Calculated properties

When a 2D sheet of rhombohedral PbAt₂ (R3̄m) (layer number N = 1) is calculated with LDA, the VBM depth below vacuum is 6.19 eV.
We ran r2SCAN+rVV10 on hexagonal CsCoF₃ (112̄0) (P6₃/mmc) (6.2 Å slab) and found that its VBM depth below vacuum is 4.10 eV.
We ran HSE06 on the (010) surface of SrLaCuTe3 (P21/m) (8.7 Å film) and found that its VBM depth below vacuum is 5.18 eV.
We ran LDA on a 2D sheet of monoclinic In₅Ga₃Te₂Se₆ (Cm) (layer number N = 1) and found that its VBM depth below vacuum is 5.86 eV.
When a thin (101̄1)-oriented layer of rubidium hafnium chloride (film thickness ~12 Å, {111}-oriented with respect to the parent cubic axes) is calculated with HSE06, the VBM depth below vacuum is 7.84 eV.
When tetragonal BaSrTe₂ (110) (P4/mmm) (10.2 Å slab) is calculated with r2SCAN, the VBM depth below vacuum is 4.51 eV.
When trigonal BaBi₂O₆ (101̄1) (P3̄1m) (7.4 Å slab) is calculated with LDA, the VBM depth below vacuum is 6.48 eV.
When the (11-20) surface of InGaO2 (R-3m) (6.0 Å film) is calculated with HISS, the VBM depth below vacuum is 4.55 eV.
We ran HISS+SOC on trigonal SrCu₂Se₂ (112̄0) (P3̄m1) (8.2 Å slab) and found that its VBM depth below vacuum is 4.61 eV.
We ran HSE06 on the (11-20) surface of MgZn2O3 (P-3m1) (4.5 Å film) and found that its VBM depth below vacuum is 5.25 eV.
When a 2D sheet of trigonal arsenic triselenide (P3̄m1) (layer count 3) is calculated with HISS, the VBM depth below vacuum is 5.67 eV.
When tetragonal In₂SnSe (110) (I4̄2d) (6.7 Å slab) is calculated with TASK, the VBM depth below vacuum is 4.45 eV.
We ran r2SCAN on monoclinic ZrVS₄ (010) (Pc) (18.1 Å slab) and found that its VBM depth below vacuum is 5.45 eV.
When the (001) facet of tolovkite (IrSbS) (P2₁3) (12.1 Å slab) is calculated with r2SCAN, the VBM depth below vacuum is 5.09 eV.
When a thin (100)-oriented layer of BeZn₂Te₃ (~8 Å slab cut parallel to {110} of the cubic parent structure, with O occupying the outermost Te sites) is calculated with PBEsol, the VBM depth below vacuum is 6.14 eV.
When hexagonal Fr₂RbSb (0001) (P6₃/mmc) (18.0 Å slab) is calculated with r2SCAN+D3(BJ), the VBM depth below vacuum is 1.81 eV.
We ran HSE06 on the (100) surface of Ge (P43212) (11.9 Å film, hydrogen-capped) and found that its VBM depth below vacuum is 5.20 eV.
We ran r2SCAN on the (110) surface of Cs2NaFeCl6 double perovskite (Fm-3m) (7.3 Å film) and found that its VBM depth below vacuum is 6.71 eV.
When monoclinic SrScAgTe₃ (001) (P2₁/m) (9.5 Å slab) is calculated with r2SCAN, the VBM depth below vacuum is 5.26 eV.
We ran r2SCAN on monoclinic Rb₂Li₂PbO₄ (010) (C2/m) (3.4 Å slab) and found that its VBM depth below vacuum is 3.97 eV.
When trigonal Sn₂NiF₆ (101̄0) (P3̄) (15.2 Å slab) is calculated with HSE06, the VBM depth below vacuum is 7.08 eV.
When rhombohedral HgIn₄As₄Se (112̄0) (R3m) (6.5 Å slab) is calculated with PBEsol, the VBM depth below vacuum is 5.01 eV.
When tetragonal MgAg₂SiS₄ (100) (I4̄2m) (13.7 Å slab) is calculated with LDA, the VBM depth below vacuum is 6.29 eV.
We ran r2SCAN on a thin (001)-oriented layer of manganese dioxide (slab thickness of about 10 Å) (remark: not the ground state) and found that its VBM depth below vacuum is 7.31 eV.